{"compound": "clean Ru(0001) surface", "system": "isopropoxodimethylaluminium adsorbed on a full inhibitor layer of acetylacetone (enol) (bound by Hacac → C5H7O2* + ½ H2; 2.5 per nm²), less one molecule per cell,, lateral cell area: 1.57 nm²", "method": "r2SCAN+rVV10", "d_min(Al_molecule–O_inhibitor) [Å]": 1.90, "precursor Al height above the top non-hydrogen atom of the undisturbed layer [Å]": 0.7, "Bader charge of the adsorbate [e]": 0.11}